First-principles data

Calculations on Pb substituting for W in W2C [P-31m] (1 in 18) with MS-PBEl yield a density of states within about 0.4 eV of the Fermi energy of 0.495 states/eV per atom.
Calculations on a neutral Zr vacancy (site 1 of 3) in Zr5Ag [P4/mmm] (24-atom cell) with r²SCAN+rVV10 yield a density of states within about 0.4 eV of the Fermi energy of 1.029 states/eV per atom.
Calculations on an Ir-for-Zr substitution (Ir_Zr) in B1 zirconium carbide (1 in 16) with r2SCAN yield a density of states within about 0.4 eV of the Fermi energy of 0.266 states/eV per atom.
With LDA, we obtain for Co5Ag2Cu [P3m1] a density of states within about 0.4 eV of the Fermi energy of 0.976 states/eV per atom, a spin polarization around the Fermi energy of -53.22 % and a largest atomic spin magnetic moment of 1.587 μB.
With HSE06, we obtain for a Zn-for-Al substitution (Zn_Al) in nickel aluminate spinel (1 in 16) a density of states within about 0.4 eV of the Fermi energy of 0.051 states/eV per atom, a spin polarization around the Fermi energy of -97.88 %, a net μ_spin per cell of 17 μB and a largest atomic spin magnetic moment of 1.907 μB.
With r2SCAN, we obtain for LaLu3Co2Sn5 [Cm] a density of states within about 0.4 eV of the Fermi energy of 0.531 states/eV per atom and an energy relative to the composition-weighted average of Lu4Co2Sn5 and La4Co2Sn5 in their C2/m forms of -3.331 meV/atom.
Calculations on a neutral Pt vacancy (V_Pt) (7-fold site) in Ca3Pt7Zn2 [C2/m] (36-atom cell) with HISS yield a density of states within about 0.4 eV of the Fermi energy of 0.349 states/eV per atom.
With PBEsol+SOC, we obtain for CaMg8Y3 [P3m1] a density of states within about 0.4 eV of the Fermi energy of 0.996 states/eV per atom.
Calculations on HfTi2Si2 [P4/mbm] with PBEsol yield a density of states within about 0.4 eV of the Fermi energy of 0.692 states/eV per atom.
With PBEsol, we obtain for Se substituting for O (site 1 of 2) in Rh2O3(II)-type Fe2O3 [Pbcn] (1 in 24) (remark: doubtful: the moment doesn't fit the electron count, so bands are partly filled on this k-mesh) a density of states within about 0.4 eV of the Fermi energy of 0.838 states/eV per atom, a spin polarization around the Fermi energy of -38.09 %, a net μ_spin per cell of 20.49 μB and a largest atomic spin magnetic moment of 3.005 μB.
With HISS, we obtain for a Ti-for-Pt substitution (Ti_Pt) in L11 PtCu (1 in 16) a density of states within about 0.4 eV of the Fermi energy of 0.354 states/eV per atom.
Calculations on neutral Ni on the Zn site (Ni_Zn) in Zr3Ir2NiZn2Ga [Cm] (27-atom cell) with vdW-DF-C09 yield a density of states within about 0.4 eV of the Fermi energy of 0.687 states/eV per atom.
Calculations on a Cl-for-N substitution (Cl_N) (site 2 of 2) in Nb8CN3 [P-3m1] (1 in 12) with r2SCAN yield a density of states within about 0.4 eV of the Fermi energy of 0.451 states/eV per atom.
With HSE06, we obtain for a Mg-for-Nb substitution (Mg_Nb) (4-fold site) in γ-Nb4N3 (1 in 20) a density of states within about 0.4 eV of the Fermi energy of 0.297 states/eV per atom.
With PBEsol, we obtain for a Zn-for-Co substitution (Zn_Co) in inverse Heusler Mn2CoGe (25% Zn) (remark: doubtful) a density of states within about 0.4 eV of the Fermi energy of 0.867 states/eV per atom, a spin polarization around the Fermi energy of 41.70 %, a net μ_spin per cell of 11.68 μB and a largest atomic spin magnetic moment of 2.677 μB.
Calculations on a neutral Y vacancy (V_Y) (12-fold site) in Y5Zn2Bi [I4/mcm] (32-atom cell) with PBEsol yield a density of states within about 0.4 eV of the Fermi energy of 0.955 states/eV per atom.
Calculations on Ca4Ga8SnGe3 [I4/mmm] with AM05 yield a density of states within about 0.4 eV of the Fermi energy of 0.439 states/eV per atom.
Calculations on N substituting for C (site 4 of 6) in Sn2Si5C6Ge [R3m] (1 in 18) with HSEsol (remark: doubtful: the cell isn't fully relaxed) yield a density of states within about 0.4 eV of the Fermi energy of 0.103 states/eV per atom.
Calculations on a neutral C vacancy (V_C) (site 1 of 4) in MoSi3C4 [P1] (32-atom cell) with SCAN+rVV10 (remark: doubtful: the cells may differ in a second way, such as a distortion that only some of them made, so their differences needn't come from the stated change) yield a density of states within about 0.4 eV of the Fermi energy of 0.174 states/eV per atom.
Calculations on an Al-for-Mg substitution (Al_Mg) (12-fold site) in Mg6ZnIn2 [P-62m] (1 in 18) with HSE06 yield a density of states within about 0.4 eV of the Fermi energy of 0.322 states/eV per atom.
With LDA, we obtain for NbNi2 [I4/mmm] a density of states within about 0.4 eV of the Fermi energy of 0.628 states/eV per atom.
With PBEsol, we obtain for Y2Pd3AgAl4 [P-4m2] (remark: doubtful: it relaxed to a cell whose proportions differ from the given one's by over 8%) a density of states within about 0.4 eV of the Fermi energy of 0.603 states/eV per atom.
Calculations on a Hf-for-Ca substitution (Hf_Ca) (14-fold site) in SrCa8Mg4 [C2/m] (1 in 16) with N12 yield a density of states within about 0.4 eV of the Fermi energy of 1.140 states/eV per atom.
With AM05, we obtain for Cu2GeS3 (copper germanium sulfide) [Imm2] a density of states within about 0.4 eV of the Fermi energy of 0.133 states/eV per atom.